DFT results

formula	system	functional	remark	harmonic wavenumber [cm-1]	harmonic wavenumber with D in place of H [cm-1]
alpha-cristobalite SiO2(101) with mixed OSiMe3/OH termination (2.4 and 2.4 groups/nm², respectively)	band of the antisymmetric Si-C stretch of CH3 bonded to Si (mixed with the rock of CH3 bonded to Si; motion of the slab's own bonds; one mode per cell) at the reacting site before the step O-H* + HfCl4 → O-HfCl3* + HCl, 1.6 nm² cell	r2SCAN+rVV10	such values missed their lab check in r2SCAN+rVV10; one of several forms of this termination; less sure, as it couples to atoms that were held	793	712